r²SCAN run on orthorhombic intermetallic YRhZn [Cmcm, no. 63] finished: product of resistivity and electron mean free path along the least favourable axis = 23.5 ×10⁻¹⁶ Ω m²
r²SCAN run on tetragonal intermetallic SrGa2Al2 [I4/mmm, no. 139] finished: product of resistivity and electron mean free path along the least favourable axis = 41.8 ×10⁻¹⁶ Ω m²
r²SCAN run on Mg4VPt5 [P4/mmm] finished: product of resistivity and electron mean free path along the least favourable axis = 28.5 ×10⁻¹⁶ Ω m²
r²SCAN run on trigonal Pd2SbTe3 [P-3m1, no. 164] finished: product of resistivity and electron mean free path along the least favourable axis = 18.1 ×10⁻¹⁶ Ω m²
r²SCAN run on monoclinic intermetallic LaPdAuSn2 [P2_1/m, no. 11] finished: product of resistivity and electron mean free path along the least favourable axis = 27.6 ×10⁻¹⁶ Ω m²
r²SCAN run on La4CoSnBi [Cmcm] finished: product of resistivity and electron mean free path along the least favourable axis = 73.6 ×10⁻¹⁶ Ω m²
r²SCAN run on trigonal intermetallic Mg6PdAg2 [P-3m1, no. 164] finished: product of resistivity and electron mean free path along the least favourable axis = 11.8 ×10⁻¹⁶ Ω m²
r²SCAN run on orthorhombic intermetallic Rh6AuGa5 [Cmmm, no. 65] finished: product of resistivity and electron mean free path along the least favourable axis = 22.9 ×10⁻¹⁶ Ω m²
r²SCAN+U run on monoclinic V6O11F [C2, no. 5] finished: product of resistivity and electron mean free path along the least favourable axis = 97.3 ×10⁻¹⁶ Ω m², charge-current spin polarization P_j = 100 %
r²SCAN run on triclinic intermetallic Ca13Rh2 [P-1, no. 2] finished: product of resistivity and electron mean free path along the least favourable axis = 27.9 ×10⁻¹⁶ Ω m²
r²SCAN run on hexagonal niobium gold gallium carbide Nb4AuGaC2 [P-6m2, no. 187] finished: product of resistivity and electron mean free path along the least favourable axis = 81.5 ×10⁻¹⁶ Ω m²
r²SCAN run on Tm2ReB6 [Pbam] finished: product of resistivity and electron mean free path along the least favourable axis = 108 ×10⁻¹⁶ Ω m²